DFT results

1. BaCaIr2N2 (space group P-4m2), Na substituting for Ca, 1 in 4: DFT-PBEsol (remark: doubtful) substitution energy 2.57 eV
2. Co5NiS8 (space group No. 119), neutral Co vacancy (V_Co) (6-fold site), 28-atom supercell, referenced to the pure elements: r2SCAN+rVV10 formation enthalpy 2.60 eV
3. Ti2Pd2Au2InAl (space group No. 115), neutral Al vacancy (V_Al), 32-atom simulation cell: DFT-HSE06 (remark: doubtful: the average over energy may be far from the value at the Fermi level itself, and can even change the other way) density of states within about 0.4 eV of the Fermi energy 0.451 states/eV per atom
4. (010)-oriented Hg3ZnS4 surface (space group No. 8), 10.1 Å thick film: DFT-HSE06 mean nearest-neighbour distance 2.416 Å, film thickness measured between the outermost atomic centers 8.652 Å, shortest interatomic distance 2.276 Å
5. Ca5Ga3 (space group No. 69), neutral Ca vacancy (V_Ca) (site 1 of 3), Ga-rich environment, 32 atoms per supercell: DFT-r2SCAN formation enthalpy 0.74 eV
6. Bi2Te3 (bismuth telluride) (space group No. 160), ultrathin sheet, 3 ML: rVV10 energy of cleavage 0.41 J m⁻²
7. Sr2NiAuN (space group No. 123): OFR2 density of states within about 0.4 eV of the Fermi energy 0.499 states/eV per atom
8. (11-20)-oriented Ca4PdAu2Ag surface (space group No. 166), 12.6 Å thick film: DFT-r2SCAN E_vac − EF 2.86 eV
9. Sc2BiSbO8 (space group Cmmm), (010) surface, 3.5 Å film: DFT-PBEsol specific surface energy 0.95 J m⁻²
10. (001)-oriented BaTiS4 surface (space group No. 15), 13.9 Å thick film: DFT-HSE06 computed Eg (direct) 2.421 eV
11. Ca2AgCu4As3 (space group No. 115), neutral As vacancy (V_As) (4-fold site), 30-atom supercell, referenced to the pure elements: r2SCAN+D4 formation enthalpy 2.46 eV
12. (010)-oriented La3Au4Sn2 surface (space group No. 12), 4.7 Å thick film: DFT-HSE06 (remark: doubtful) density of states within about 0.2 eV of the Fermi energy 0.327 states/eV per atom
13. YbRu2Si2, slab model of the (100) surface, around 8 angstroms thick, outermost ruthenium swapped out for cobalt: DFT-PBEsol computed energy gap 0.00 eV
14. LaInZnTe2Se (space group Pm): DFT-HSE06 nearest-neighbor distance averaged over Te atoms 2.801 Å, nearest-neighbor distance averaged over Se atoms 2.754 Å
15. Y2Se3 (yttrium(III) selenide) (space group No. 70), (001) facet, 6.0 Å thick film: DFT-HSE06 computed energy gap 2.64 eV
16. alpha-gallium(III) oxide (space group No. 167), vanadium replacing Ga, substitution level 1/16: DFT-HSE06 (remark: doubtful) computed width of the largest electronic gap close to EF 3.020 eV [experiment: undoped Ga2O3 (α, corundum, R-3c): band gap = 5.1 eV]
17. Co2Pt6Ni (space group No. 69), neutral Pt vacancy (V_Pt) (next to 3 Co, 1 Ni and 8 Pt), 27-atom simulation cell: DFT-r2SCAN mean outward relaxation of the nearest neighbours around the defect -0.043 Å, maximum host-atom displacement 0.069 Å
18. Pd2Au6Al (space group No. 12): DFT-PBEsol (remark: without LO-TO splitting) highest optical phonon frequency at Γ 329 cm-1
19. ScFe5Ga7 (space group No. 8), neutral Sc on the Ga site (Sc_Ga) (next to 5 Fe, 5 Ga and 2 Sc), 26-atom simulation cell: v2-sregTM density of states within about 0.4 eV of the Fermi energy 0.539 states/eV per atom, spin polarization near the Fermi level -12.37 %, net spin magnetic moment per cell 18.41 μ_B, largest on-site spin moment 2.349 μ_B
20. (010)-oriented Fe2CoNi3 surface (space group No. 65), 20.9 Å thick film: DFT-HSE06 E_vac − EF 4.44 eV
21. (110)-oriented Ba3Mg4La surface (space group No. 123), 5.9 Å thick film: DFT-HSE06 (remark: doubtful: it includes the strain energy of another functional's geometry) specific surface energy 0.48 J m⁻²
22. BaMgCu (space group No. 129): HLE17 density of states within about 0.4 eV of the Fermi energy 0.772 states/eV per atom
23. RuCu2Al3 (space group P4/mmm): DFT-PBEsol bulk modulus K 156 GPa
24. InBi (space group P63mc), (11-20) surface, 4.7 Å film: WC electron affinity 3.25 eV